{"compound": "Si vacancy near the interface of SiO2 on 4H-SiC(11-20)", "system": "2.3 Å into the 4H-SiC from interface 1", "method": "HSE06", "remark": "one site in one model; shallow levels aren't counted; the defect moves or rebonds away from this site; a broken-symmetry spin state", "lowest-formation-energy charge state with the Fermi level at the valence band edge of 4H-SiC [e]": 2, "stable defect charge in the n-type limit (EF = E_CBM) of 4H-SiC [e]": -3}
{"compound": "near-interface C dangling bond backed by three Si, Al2O3 on 4H-SiC(0001)", "system": "1.0 Å into the 4H-SiC from interface 2, the C face, (000-1), of 4H-SiC against Al2O3", "method": "HISS", "remark": "one site in one model; shallow levels aren't counted", "lowest-formation-energy charge state with the Fermi level at the valence band edge of 4H-SiC [e]": 0.00, "stable defect charge in the n-type limit (EF = E_CBM) of 4H-SiC [e]": -1}